{"formula": "NaLiHg2F6", "sg": "R-3", "xc": "r2SCAN shifted to the HSE06 gap", "index of refraction at 589 nm for light polarized perpendicular to the c-axis": 1.70, "real part of the refractive index for E ∥ c at 589 nm": 1.63}